Simulation summary

BSE on r2SCAN gives cubic trifluorophosphine [Pa-3] (element: P) an E_CBM − E_peak for the first P K-edge XANES peak (BSE) of 6.8 eV and a X-ray linear dichroism (XLD) at the phosphorus K edge of 0.00 Mb.